DFT results

PET-OMat-S (machine-learned potential) predicts that Ag1 Co2 Ni1 in #11 has a lowest zone-center optical phonon frequency (negative if imaginary) of 49.66 cm^-1.

DFT (r2SCAN) gives Al1 Cr1 Ni2 in #221 (remark: not the ground state) a total magnetic moment per atom of 1.11 μB per atom.